[BLYP+D3] Zn5C2Te (P-62m), (0001)-plane biaxial strain: -3%, cell clamped out of plane: energy relative to the unstrained cell = 18.51 meV/atom, mean in-plane stress, positive in tension = -6.237 GPa
[MACE-MPA-0+D3(BJ) (machine-learned potential)] HgZnS2 (P6_3mc), uniaxially strained by +2.4% along [11-20]: energy relative to the unstrained cell = 2.123 meV/atom, uniaxial stress, positive in tension = 1.249 GPa
[PET-MAD-S 1.6+D3(BJ) (machine-learned potential)] HfSnO4 (Cmmm), uniaxially strained by -2.4% along [001]: energy relative to the unstrained cell = 7.966 meV/atom, uniaxial stress, positive in tension = -8.671 GPa
[revPBE] GeSi7 (P-4m2), (001) biaxial strain, ε = -2%: energy relative to the unstrained cell = 8.793 meV/atom, mean in-plane stress, positive in tension = -3.412 GPa
[vdW-DF-cx] PbTiSb2 (R3m), uniaxially strained by -3.6% along [0001], zero transverse strain: energy relative to the unstrained cell = 5.553 meV/atom, uniaxial stress, positive in tension = -1.309 GPa
[DFT (PBE)] InGaAl2N4 (Cm), (001)-plane biaxial strain: +1.6%, cell clamped out of plane: energy relative to the unstrained cell = 6.717 meV/atom, mean in-plane stress, positive in tension = 5.829 GPa
[PET-MAD-S 1.6 (machine-learned potential)] matlockite-type SrFCl (P4/nmm), +1.5% uniaxial strain along [100]: energy relative to the unstrained cell = 0.880 meV/atom, uniaxial stress, positive in tension = 0.954 GPa
[PET-OMat-S (machine-learned potential)] SnSi7 (R3), (11-20) biaxial strain, ε = -1.5%: energy relative to the unstrained cell = 3.818 meV/atom, mean in-plane stress, positive in tension = -2.144 GPa
[MACE-MPA-0 (machine-learned potential)] Mn2O3 (Ia-3), uniaxially strained by -0.75% along [001]: energy relative to the unstrained cell = 0.185 meV/atom, uniaxial stress, positive in tension = -0.844 GPa
[PET-OMat-S (machine-learned potential)] ZrNb2N3 (Immm), +1.2% biaxial strain in the (100) plane: energy relative to the unstrained cell = 4.723 meV/atom, mean in-plane stress, positive in tension = 5.434 GPa
[MEAM (force field)] B2 NiAl (Pm-3m), (001) biaxial strain, ε = +1%: energy relative to the unstrained cell = 0.750 meV/atom, mean in-plane stress, positive in tension = 0.760 GPa
[DFT (PBE)] InGa3O6 (Cm), -2% biaxial strain in the (010) plane: energy relative to the unstrained cell = 8.381 meV/atom, mean in-plane stress, positive in tension = -5.740 GPa
[r2SCAN+rVV10] GaS (R-3m), (0001) biaxial strain, ε = +2.4%: energy relative to the unstrained cell = 10.79 meV/atom, mean in-plane stress, positive in tension = 3.191 GPa
[PET-OMat-S (machine-learned potential)] TaNbN2 (P-6), (0001)-plane biaxial strain: -2.4%, cell clamped out of plane: energy relative to the unstrained cell = 31.26 meV/atom, mean in-plane stress, positive in tension = -18.71 GPa
[MACE-MPA-0 (machine-learned potential)] MnFe2Ni3 (P4/mmm), (001) biaxial strain, ε = -1%: energy relative to the unstrained cell = 1.295 meV/atom, mean in-plane stress, positive in tension = -1.862 GPa
[PET-OMat-S (machine-learned potential)] TiN, uniaxially strained by +2% along [001], zero transverse strain: energy relative to the unstrained cell = 5.823 meV/atom, uniaxial stress, positive in tension = 9.324 GPa
[DFT (PBE)] Al3PAsSb (Cm), (001)-plane biaxial strain: +4.5%, cell clamped out of plane: energy relative to the unstrained cell = 43.20 meV/atom, mean in-plane stress, positive in tension = 5.656 GPa
[DFT (PBEsol)] W3MoO12 (P4/mmm), uniaxially strained by -3% along [001], zero transverse strain: energy relative to the unstrained cell = 27.74 meV/atom, uniaxial stress, positive in tension = -22.16 GPa
[DFT (PBE)] GaAlO3 (Cm), +2% biaxial strain in the (100) plane, other dimensions held (remark: doubtful): energy relative to the unstrained cell = 9.421 meV/atom
[SevenNet-0 (machine-learned potential)] IrCuAl2 (P63mc), +2.4% uniaxial strain along [1-100], other dimensions held: energy relative to the unstrained cell = 4.880 meV/atom, uniaxial stress, positive in tension = 4.403 GPa
[rigid-ion Morse (force field)] MgZnO2 (Pmn2_1), uniaxially strained by -1.5% along [001]: energy relative to the unstrained cell = 0.492 meV/atom, uniaxial stress, positive in tension = -0.816 GPa
[DFT (PBEsol)] α-Si3N4, (0001)-plane biaxial strain: -3%, cell clamped out of plane (remark: doubtful): energy relative to the unstrained cell = 35.43 meV/atom
[MACE-MPA-0 (machine-learned potential)] In4P3N (P-43m), (001) biaxial strain, ε = +0.8%: energy relative to the unstrained cell = 0.845 meV/atom, mean in-plane stress, positive in tension = 0.735 GPa
[DFT (PBEsol)] ZnSnPAs (I2_12_12_1), uniaxially strained by +0.75% along [001]: energy relative to the unstrained cell = 0.255 meV/atom, uniaxial stress, positive in tension = 0.512 GPa
[PET-OMAD-S (machine-learned potential)] phenacite-type Ge3N4, (0001) biaxial strain, ε = -0.5%: energy relative to the unstrained cell = 0.778 meV/atom, mean in-plane stress, positive in tension = -2.026 GPa
[MACE-MPA-0 (machine-learned potential)] TlGaSeTe (C2), shear strain of +2.25% between the [100] and [010] directions: energy relative to the unstrained cell = 0.385 meV/atom, shear stress = 0.171 GPa
[DFT (PBEsol)] TeSe3 (P4/mmm), uniaxially strained by +0.8% along [001] (remark: doubtful): energy relative to the unstrained cell = 0.324 meV/atom
[MACE-MPA-0 (machine-learned potential)] Pt2Ni2GeSi3 (Pm), (100) biaxial strain, ε = -1%: energy relative to the unstrained cell = 1.829 meV/atom, mean in-plane stress, positive in tension = -2.112 GPa
[MACE-MPA-0 (machine-learned potential)] LiPt2Sn (P63/mmc), +1.5% biaxial strain in the (0001) plane, other dimensions held: energy relative to the unstrained cell = 6.735 meV/atom, mean in-plane stress, positive in tension = 3.811 GPa
[rev-vdW-DF2] SiC (P-6m2), uniaxially strained by -1% along [1-100]: energy relative to the unstrained cell = 2.020 meV/atom, uniaxial stress, positive in tension = -4.644 GPa
[DFT (PBEsol)] CuAu-ordered InGaSb2, uniaxially strained by +1.6% along [100], zero transverse strain: energy relative to the unstrained cell = 1.907 meV/atom, uniaxial stress, positive in tension = 1.278 GPa
[DFT (PBEsol)] stannite Cu2CdSnSe4, uniaxially strained by +1% along [110]: energy relative to the unstrained cell = 0.424 meV/atom, uniaxial stress, positive in tension = 0.623 GPa